According to rev-vdW-DF2, Ta(HCl)NCl$_{3}$ adsorbed on the N-terminated (10-11) surface of ε-TaN (remark: some starts fell apart, so it may be short-lived) has a nearest surface N distance from adsorbate Ta of 2.05 Å, a minimum Ta-Ta bond length between adsorbate and surface of 2.90 Å, a nearest surface Ta distance from adsorbate Cl of 2.50 Å, a nearest surface Ta distance from adsorbate N of 2.06 Å, a longest tantalum-chlorine bond length in the adsorbate of 2.70 Å and a Cl–H bond length in the adsorbate of 1.36 Å.